Relaxed structures from a DFT study of Mn on B's site at the B core of the 30° Shockley partial in BP (F-43m)

They can include metastable forms and reference structures, such as a clean host or a free molecule. Learned potentials proposed many of the starting structures, and made any amorphous part.

The defect in the dipole's cell (B287MnP288, net moment 4 μB), relaxed in r2SCAN:
576
Lattice="17.1489 -15.7539 0.7958 16.2748 15.7539 -0.6512 0 0 12.8304" pbc="T T T"
P 10.003 7.534 -0.245
B 11.876 8.184 -0.157
B 22.994 8.189 -0.197
P 13.77 4.906 -0.1
P 19.335 4.909 -0.076
B 15.624 5.56 -0.079
B 21.172 5.571 -0.118
P 15.607 7.524 -0.096
P 21.154 7.525 -0.133
B 17.46 8.176 -0.09
P 17.466 10.139 -0.073
P 11.892 10.159 -0.144
B 13.767 10.805 -0.084
B 19.316 10.79 -0.089
P 17.543 2.288 -0.006
B 13.817 2.942 -0.044
B 19.377 2.948 -0.028
P 13.814 12.773 -0.028
P 19.341 12.753 -0.041
B 15.688 13.43 0
P 10.333 -0.367 0.146
P 15.791 -0.333 0.091
P 21.297 -0.324 0.116
B 12.126 0.314 0.077
B 17.621 0.324 0.075
B 10.366 -2.343 0.242
B 21.451 -2.291 0.232
P 23.41 -5.561 0.369
B 8.577 -5.026 0.377
P 8.579 -3.115 0.373
P 25.276 -2.885 0.42
P 6.718 -5.629 0.466
B 25.283 -4.881 0.46
B 4.905 -2.347 0.569
B 27.205 -2.277 0.711
P 4.957 -0.353 0.698
B 3.177 0.332 0.777
P 32.964 -0.336 0.909
B 31.147 0.339 0.942
P 3.364 2.309 0.952
B 5.264 2.95 1.029
P 27.366 -0.315 1.085
P 5.304 4.92 1.101
B 27.602 3.033 1.221
P 27.619 4.975 1.253
B 7.186 5.548 1.258
B 9.068 8.204 1.327
P 9.144 2.239 1.431
P 25.761 2.423 1.425
P 10.962 4.898 1.425
B 23.919 5.643 1.395
P 23.915 7.57 1.393
B 11.002 2.928 1.492
B 22.128 2.974 1.528
P 16.559 4.905 1.536
P 22.098 4.935 1.481
B 12.825 5.558 1.483
B 18.404 5.56 1.527
P 12.814 7.528 1.462
P 18.385 7.52 1.511
B 14.677 8.179 1.503
B 20.23 8.174 1.483
P 14.689 10.147 1.521
P 20.23 10.129 1.496
B 16.551 10.799 1.54
P 7.673 -0.541 1.595
P 14.762 2.286 1.586
P 20.304 2.297 1.585
B 16.604 2.943 1.586
P 16.592 12.765 1.592
B 18.449 13.424 1.588
P 14.973 -13.43 1.741
B 16.827 -12.77 1.739
P 13.024 -0.342 1.716
P 18.546 -0.331 1.701
P 24.035 -0.282 1.712
B 9.383 0.291 1.716
B 14.854 0.323 1.687
B 20.357 0.331 1.686
P 16.868 -10.805 1.801
B 18.728 -10.154 1.821
B 13.187 -10.134 1.849
P 18.743 -8.187 1.848
B 15.034 -7.528 1.842
P 15.018 -5.569 1.834
B 16.861 -4.914 1.827
P 11.287 -2.977 1.849
P 16.816 -2.952 1.784
B 13.111 -2.304 1.791
B 18.655 -2.296 1.786
P 13.19 -8.181 1.87
B 20.605 -7.538 1.891
P 20.596 -5.568 1.878
B 11.318 -4.934 1.887
B 22.456 -4.908 1.939
P 22.419 -2.935 1.878
B 24.274 -2.24 1.939
P 24.351 -8.216 2.033
B 9.495 -7.555 1.97
P 9.489 -5.615 1.975
B 7.648 -2.436 1.963
B 25.735 0.543 1.978
P 26.23 -5.56 2.101
B 5.797 -4.98 2.093
P 5.809 -3.036 2.124
B 28.115 -4.933 2.246
P 28.156 -2.962 2.307
B 6.027 0.295 2.274
B 30.056 -2.315 2.378
P 2.271 -0.343 2.362
B 0.458 0.332 2.4
P 30.247 -0.332 2.532
B 28.471 0.357 2.612
P 6.214 2.258 2.626
P 28.517 2.344 2.765
B 8.13 2.866 2.942
P 8.132 4.867 2.905
B 26.697 5.623 2.881
B 24.831 3.127 2.994
P 24.835 5.03 2.979
B 10.005 5.544 2.995
P 10.005 7.533 2.963
B 22.993 8.2 3.018
P 11.96 2.275 3.144
P 23.05 2.336 3.133
P 13.768 4.904 3.108
P 19.334 4.911 3.134
B 15.622 5.559 3.13
B 21.171 5.576 3.093
P 15.607 7.524 3.113
P 21.154 7.53 3.078
B 11.877 8.182 3.051
B 17.461 8.177 3.118
P 17.469 10.141 3.134
P 11.894 10.158 3.065
B 13.768 10.804 3.125
B 19.322 10.793 3.118
P 17.543 2.289 3.205
B 13.812 2.939 3.166
B 19.376 2.95 3.183
P 13.815 12.771 3.183
P 19.358 12.758 3.164
B 15.687 13.429 3.211
P 17.732 -13.437 3.329
P 15.796 -0.332 3.303
P 21.291 -0.318 3.309
B 12.067 0.314 3.308
B 17.62 0.325 3.29
B 23.081 0.354 3.265
B 14.079 -12.757 3.373
B 19.602 -12.776 3.358
P 14.103 -10.796 3.431
P 19.651 -10.81 3.426
B 15.952 -10.145 3.415
P 15.96 -8.183 3.441
B 17.813 -7.531 3.448
P 17.798 -5.568 3.439
B 14.088 -4.917 3.439
P 14.047 -2.958 3.398
P 19.606 -2.95 3.413
B 15.879 -2.296 3.376
B 21.452 -2.282 3.439
P 10.232 -0.373 3.377
B 21.524 -10.167 3.488
P 10.425 -8.194 3.547
P 21.544 -8.191 3.511
B 12.265 -7.532 3.486
P 12.251 -5.579 3.479
B 19.651 -4.915 3.463
B 10.351 -2.328 3.455
B 23.415 -7.541 3.603
P 23.418 -5.553 3.574
B 8.551 -4.956 3.592
P 8.539 -2.997 3.589
P 25.303 -2.875 3.616
P 6.712 -5.613 3.68
B 25.293 -4.874 3.658
B 4.938 -2.35 3.775
B 27.237 -2.269 3.899
P 5.079 -0.372 3.882
B 25.796 0.536 3.894
B 3.25 0.322 3.957
P 32.958 -0.337 4.132
P 27.487 -0.296 4.15
B 31.147 0.336 4.169
P 3.377 2.303 4.152
B 5.271 2.942 4.226
P 5.309 4.917 4.303
B 27.618 3.036 4.398
P 25.794 2.401 4.481
P 27.625 4.975 4.452
B 7.189 5.548 4.462
B 9.069 8.208 4.533
P 9.118 2.23 4.648
P 10.956 4.893 4.635
B 23.926 5.628 4.608
P 23.918 7.563 4.605
B 10.989 2.919 4.702
B 22.134 2.972 4.741
P 16.559 4.906 4.745
P 22.1 4.932 4.692
B 12.822 5.554 4.691
B 18.403 5.561 4.736
P 12.813 7.524 4.67
P 18.384 7.52 4.72
B 14.677 8.177 4.711
B 20.228 8.174 4.693
P 14.691 10.145 4.728
P 20.226 10.127 4.708
B 16.553 10.798 4.747
P 24.183 -0.267 4.8
P 14.764 2.287 4.793
P 20.31 2.297 4.796
B 16.605 2.944 4.795
P 16.596 12.764 4.798
B 18.454 13.424 4.791
B 16.827 -12.768 4.949
P 13.04 -0.341 4.908
P 18.56 -0.33 4.913
B 14.861 0.324 4.887
B 20.382 0.332 4.896
P 14.972 -13.432 4.952
P 16.868 -10.804 5.009
B 18.729 -10.151 5.03
P 15.019 -5.568 5.043
B 16.863 -4.913 5.035
P 11.291 -2.978 5.05
P 16.819 -2.951 4.993
B 13.114 -2.304 4.994
B 18.66 -2.294 4.996
B 9.275 0.28 4.986
B 13.19 -10.133 5.052
P 13.192 -8.18 5.076
P 18.745 -8.184 5.056
B 15.035 -7.527 5.05
B 20.608 -7.533 5.099
P 20.603 -5.561 5.084
B 11.32 -4.936 5.088
B 22.467 -4.897 5.143
P 22.441 -2.92 5.079
B 24.309 -2.227 5.126
P 24.353 -8.214 5.239
B 9.496 -7.558 5.164
P 9.49 -5.619 5.162
P 26.231 -5.554 5.307
B 5.79 -4.981 5.31
B 7.622 -2.428 5.262
P 5.795 -3.042 5.353
B 28.114 -4.927 5.452
P 28.155 -2.953 5.511
P 2.299 -0.343 5.55
B 5.912 0.314 5.549
B 30.051 -2.313 5.589
B 0.484 0.332 5.593
P 7.612 -0.537 5.665
P 30.202 -0.327 5.749
B 28.386 0.356 5.789
P 6.188 2.271 5.848
P 28.49 2.337 5.964
P 8.127 4.872 6.115
B 26.704 5.617 6.082
B 8.12 2.875 6.154
B 24.892 3.007 6.162
P 24.866 4.96 6.169
B 10.002 5.546 6.203
P 10.004 7.535 6.17
B 22.993 8.191 6.225
P 11.969 2.276 6.348
P 23.085 2.319 6.332
P 13.769 4.907 6.317
P 19.336 4.909 6.342
B 15.623 5.56 6.338
B 21.173 5.571 6.302
P 15.606 7.524 6.322
P 21.155 7.525 6.286
B 11.878 8.181 6.255
B 17.46 8.176 6.327
P 17.465 10.139 6.344
P 11.895 10.154 6.268
B 13.768 10.804 6.331
B 19.316 10.791 6.328
B 23.221 0.36 6.437
P 17.546 2.288 6.413
B 13.816 2.943 6.373
B 19.381 2.948 6.392
P 13.818 12.772 6.388
P 19.341 12.754 6.376
B 15.691 13.43 6.416
P 17.738 -13.437 6.533
P 15.793 -0.333 6.512
P 21.375 -0.317 6.492
B 12.124 0.314 6.495
B 17.625 0.324 6.499
B 14.064 -12.763 6.579
B 19.608 -12.777 6.561
P 14.099 -10.8 6.637
P 19.654 -10.811 6.63
B 15.95 -10.147 6.623
P 15.961 -8.183 6.648
P 17.803 -5.565 6.646
B 14.085 -4.916 6.646
P 14.044 -2.956 6.606
P 19.619 -2.945 6.618
B 15.879 -2.296 6.584
B 21.472 -2.28 6.641
P 10.332 -0.367 6.563
B 21.527 -10.169 6.693
P 21.546 -8.192 6.717
B 12.264 -7.533 6.692
B 17.814 -7.53 6.655
P 12.248 -5.579 6.687
B 19.657 -4.911 6.669
B 10.365 -2.342 6.659
P 10.422 -8.191 6.752
B 23.416 -7.541 6.809
P 23.42 -5.551 6.78
B 8.576 -5.024 6.794
P 8.578 -3.114 6.789
P 25.302 -2.867 6.824
P 6.718 -5.627 6.886
B 25.292 -4.87 6.865
B 4.904 -2.346 6.987
B 27.227 -2.273 7.109
P 4.956 -0.352 7.117
B 3.175 0.333 7.196
P 32.974 -0.336 7.325
P 27.439 -0.302 7.359
B 31.165 0.337 7.358
P 3.363 2.31 7.368
B 5.263 2.951 7.445
P 5.304 4.921 7.516
B 27.616 3.031 7.615
P 27.625 4.972 7.66
B 7.186 5.549 7.672
B 9.066 8.208 7.74
B 25.808 0.518 7.788
P 9.143 2.24 7.847
P 25.795 2.395 7.763
P 10.961 4.9 7.841
B 23.94 5.606 7.798
P 23.925 7.547 7.802
B 11.001 2.928 7.907
B 22.152 2.961 7.942
P 22.111 4.923 7.894
B 12.823 5.559 7.899
B 18.405 5.56 7.943
P 12.812 7.53 7.879
P 18.385 7.52 7.927
B 14.675 8.181 7.92
B 20.23 8.173 7.9
P 14.687 10.148 7.938
P 20.23 10.128 7.913
P 7.672 -0.541 8.013
P 14.762 2.286 8.002
P 20.326 2.294 7.998
B 16.606 2.943 8.002
P 16.559 4.905 7.952
B 16.549 10.8 7.957
P 16.59 12.766 8.011
B 18.446 13.425 8.006
P 13.024 -0.342 8.131
P 18.586 -0.33 8.108
P 24.152 -0.29 8.106
B 9.382 0.291 8.132
B 14.854 0.323 8.104
B 20.425 0.33 8.088
P 14.971 -13.432 8.156
B 16.826 -12.769 8.153
P 16.869 -10.805 8.215
B 18.729 -10.153 8.236
P 15.02 -5.567 8.249
B 16.865 -4.912 8.24
P 16.824 -2.949 8.198
B 13.111 -2.305 8.207
B 18.668 -2.294 8.199
B 13.19 -10.134 8.26
P 13.192 -8.181 8.283
P 18.745 -8.186 8.263
B 15.036 -7.527 8.256
B 20.608 -7.536 8.306
P 20.602 -5.564 8.291
B 11.318 -4.936 8.301
P 11.287 -2.978 8.264
P 22.439 -2.929 8.289
P 24.35 -8.214 8.447
B 9.497 -7.56 8.383
P 9.489 -5.619 8.389
B 22.465 -4.903 8.351
B 7.647 -2.436 8.38
B 24.303 -2.246 8.351
P 26.228 -5.554 8.515
B 5.797 -4.98 8.511
P 5.809 -3.037 8.541
B 28.116 -4.936 8.652
P 28.159 -2.971 8.707
B 6.026 0.296 8.691
B 30.053 -2.313 8.791
P 2.266 -0.342 8.782
B 0.45 0.332 8.822
P 30.238 -0.329 8.936
B 28.448 0.358 8.956
P 6.213 2.259 9.041
P 28.501 2.34 9.175
P 8.131 4.868 9.32
B 26.706 5.615 9.291
B 8.13 2.867 9.357
B 24.868 3.05 9.387
P 24.857 4.979 9.384
B 10.004 5.547 9.41
P 10.002 7.536 9.378
B 23 8.183 9.428
P 13.767 4.905 9.524
P 19.34 4.907 9.546
B 15.622 5.559 9.545
B 21.18 5.568 9.505
P 15.606 7.524 9.528
P 21.158 7.524 9.491
B 11.874 8.187 9.467
B 17.461 8.177 9.533
P 17.468 10.141 9.55
P 11.888 10.164 9.482
B 13.762 10.808 9.542
B 19.321 10.793 9.533
P 11.96 2.275 9.559
P 17.551 2.288 9.617
P 23.081 2.319 9.551
B 13.812 2.94 9.581
B 19.387 2.946 9.594
P 13.806 12.777 9.6
P 19.357 12.758 9.58
B 15.679 13.431 9.629
P 17.727 -13.437 9.745
P 15.807 -0.332 9.711
P 21.363 -0.319 9.719
B 12.066 0.314 9.722
B 17.639 0.324 9.695
B 23.194 0.356 9.69
B 14.067 -12.758 9.787
B 19.599 -12.776 9.774
P 14.101 -10.794 9.845
P 19.649 -10.812 9.841
B 15.951 -10.145 9.829
P 14.049 -2.957 9.811
P 19.617 -2.948 9.826
B 15.883 -2.296 9.789
P 10.232 -0.374 9.792
B 21.522 -10.169 9.903
P 15.961 -8.182 9.856
P 21.541 -8.195 9.926
B 12.266 -7.533 9.9
B 17.813 -7.531 9.862
P 12.252 -5.58 9.893
P 17.801 -5.566 9.853
B 14.089 -4.917 9.852
B 19.655 -4.915 9.876
B 10.351 -2.329 9.87
B 21.469 -2.288 9.853
P 10.426 -8.2 9.959
B 23.412 -7.545 10.018
P 23.413 -5.559 9.991
B 8.552 -4.96 10.006
P 8.539 -3 10.004
P 25.291 -2.882 10.038
P 6.716 -5.623 10.092
B 25.283 -4.878 10.077
B 4.937 -2.35 10.19
B 27.237 -2.302 10.292
P 5.077 -0.372 10.298
P 27.474 -0.365 10.436
B 3.247 0.322 10.374
P 32.936 -0.335 10.554
B 31.112 0.338 10.59
P 3.375 2.303 10.567
B 5.27 2.942 10.642
P 5.307 4.916 10.719
B 27.631 3.076 10.823
P 27.642 4.998 10.869
B 7.188 5.547 10.878
B 9.066 8.208 10.95
P 25.796 2.516 10.968
P 10.955 4.894 11.05
B 23.937 5.601 11.021
P 23.925 7.545 11.015
P 9.118 2.23 11.063
B 10.989 2.92 11.116
P 22.106 4.923 11.105
B 12.821 5.556 11.107
B 18.405 5.559 11.148
P 12.811 7.527 11.085
P 18.385 7.519 11.133
B 14.675 8.179 11.126
B 20.229 8.172 11.105
P 14.688 10.147 11.143
P 20.227 10.125 11.121
P 14.765 2.286 11.205
P 20.317 2.294 11.208
B 16.607 2.943 11.206
B 22.143 2.964 11.153
P 16.56 4.905 11.157
B 16.551 10.799 11.162
P 16.593 12.765 11.213
B 18.452 13.424 11.206
P 13.042 -0.341 11.319
P 18.57 -0.33 11.317
B 14.864 0.323 11.296
B 20.398 0.33 11.302
P 14.959 -13.43 11.369
B 16.818 -12.77 11.364
P 16.863 -10.806 11.425
B 18.724 -10.155 11.445
B 16.865 -4.911 11.449
P 16.821 -2.949 11.406
B 13.114 -2.305 11.408
B 18.663 -2.294 11.407
P 24.027 -0.337 11.368
B 9.275 0.28 11.401
B 13.2 -10.114 11.468
P 13.198 -8.169 11.492
P 18.74 -8.19 11.471
B 15.04 -7.519 11.465
B 20.6 -7.543 11.514
P 15.022 -5.564 11.457
P 20.591 -5.576 11.501
B 11.32 -4.938 11.502
P 11.291 -2.979 11.464
P 22.418 -2.959 11.502
B 9.498 -7.564 11.578
P 9.491 -5.623 11.576
B 22.447 -4.924 11.562
B 24.265 -2.279 11.564
P 24.35 -8.215 11.655
P 26.223 -5.554 11.726
B 5.792 -4.985 11.721
B 7.622 -2.43 11.676
P 5.797 -3.044 11.766
B 28.105 -4.922 11.874
P 28.14 -2.944 11.927
B 30.034 -2.311 12.008
P 2.293 -0.343 11.965
B 0.474 0.332 12.008
B 5.914 0.313 11.963
Mn 26.059 0.481 11.978
P 7.613 -0.537 12.078
P 30.148 -0.327 12.177
B 28.328 0.376 12.227
P 6.189 2.271 12.263
P 28.487 2.361 12.39
P 8.127 4.872 12.531
B 26.701 5.62 12.506
B 8.12 2.875 12.569
B 24.868 3.043 12.634
P 24.851 4.982 12.624
B 10.003 5.546 12.618
P 11.969 2.276 12.762
P 23.061 2.316 12.761
P 17.734 -13.438 12.947
B 23.096 0.341 12.913
B 14.066 -12.754 13.001
B 19.606 -12.779 12.976
P 19.651 -10.813 13.045
B 15.949 -10.145 13.04
P 14.044 -2.956 13.02
P 19.606 -2.953 13.036
B 15.878 -2.296 12.997
P 14.099 -10.792 13.055
B 21.524 -10.172 13.109
P 15.96 -8.182 13.064
P 21.541 -8.197 13.133
B 12.264 -7.531 13.109
B 17.811 -7.532 13.071
P 12.247 -5.578 13.102
P 17.797 -5.569 13.062
B 14.086 -4.916 13.061
B 19.649 -4.918 13.085
P 10.421 -8.19 13.171
B 23.412 -7.547 13.227
